Computed values

| Formula | Space group | System | Functional | Remark | Electron work function [eV] | experiment |
|---|---|---|---|---|---|---|
| NbTiO4 (100) surface | Cmmm, No. 65 | 13.4 Å film | PBE | - | 4.73 | - |
| AlIn6 (100) surface | C2/m, No. 12 | 11.7 Å film | r2SCAN | - | 3.99 | - |
| Sb2Te3 | - | neutral V_Sb in a sheet, 35-atom cell | WC | doubtful | 5.11 | - |
| ordered W0.5Mo0.5Si2 (100) surface | Cmmm, No. 65 | 4.6 Å film | PBE | - | 4.28 | - |
| SnMg3 (0001) surface | P6_3/mmc, No. 194 | 10.3 Å film | PBE | - | 3.32 | - |
| hexagonal close-packed Pd (10-10) surface | - | 9.6 Å film | revPBE | - | 5.02 | Pd (Fm-3m): work function 4.99 eV (Richardson value, thermionic emission) |
| α-MoB (110) surface | - | 5.5 Å film | PBEsol | - | 4.82 | - |
| Sb2SeTe2 | - | neutral V_Sb (next to 6 Te) in a sheet, 35-atom cell | WC | doubtful | 5.50 | - |
| TaSSe | P21/m | sheet, 3 layers | PBE+D3(BJ) | - | 4.89 | - |
| Ni2LuB2C (100) surface | I4/mmm, No. 139 | 5.1 Å film | r2SCAN | - | 4.27 | - |
| fcc Cu (001) surface | - | 7.1 Å film | LDA | - | 4.97 | work function 4.59 eV (fcc, single crystal, (001) face) |
| CrTe | - | (10-10)-oriented film, about 10 Å thick | PBE | - | 4.48 | - |
| CoRh (11-20) surface | R-3m, No. 166 | 7.8 Å film | optB86b-vdW | - | 4.61 | - |
| ordered Hf0.5Zr0.5N (11-20) surface | P-6m2, No. 187 | 4.7 Å film | PBEsol | - | 3.73 | - |
| In | - | (111) film, about 10 Å thick, with Mg for the outermost In | r2SCAN | - | 4.10 | - |
| BaMg2Tl | Fm-3m | (110) surface, 10.8 Å film | PBE+D3(BJ) | - | 2.35 | - |
| Al2NiCo | - | (110)-oriented film, about 8 Å thick, with Si for the outermost Al | PBEsol | - | 5.06 | - |
| WGeSi (110) surface | I4mm, No. 107 | 4.6 Å film | PBEsol | - | 4.56 | - |
| Sn2AuPd2Ag (10-10) surface | P-3m1, No. 164 | 4.0 Å film | r2SCAN | - | 4.48 | - |
| ordered PtGe0.5Si0.5 (010) surface | P2_1/m, No. 11 | 7.3 Å film | PBEsol | - | 4.81 | - |
| TiSiGe (110) surface | F222, No. 22 | 4.3 Å film | vdW-DF-cx | - | 3.65 | - |
| Cr2Nb2CN (110) surface | P4mm, No. 99 | 6.4 Å film | optB88-vdW | - | 4.04 | - |
| Ag | - | (0001) film, about 7 Å thick, with Au for the outermost Ag | PBE | - | 5.02 | - |
| NiCoSi2 (001) surface | P2_1, No. 4 | 8.8 Å film | revPBE | - | 4.48 | - |